First-principles data

Si$_2$GeSn (P3m1, #156), +0.8% equibiaxial strain in (11-20) | DFT (r2SCAN) | a: 4.053 Å | c-axis lattice parameter: 13.66 Å | ρ$_{calc}$: 4.260 g/cm³ | average nearest-neighbor distance: 2.475 Å | shortest Sn nearest-neighbour distance: 2.587 Å | longest Sn bond length in the first coordination shell: 2.713 Å